First-principles data

We ran r2SCAN on tetragonal Ca2GaNbN4 (I-4) and found that its shear modulus of elasticity is 31 GPa and its elastic modulus (E) is 85 GPa. We ran r2SCAN+rVV10 on BaAgSb (P-62m) and found that its shear modulus of elasticity is 20 GPa and its elastic modulus (E) is 52 GPa.